At the r²SCAN level, Na₃VO₄·3H₂O (R3, rhombohedral) shows a mh* (ab plane) of 11 mₑ and a mh* (∥ c) of 16 mₑ.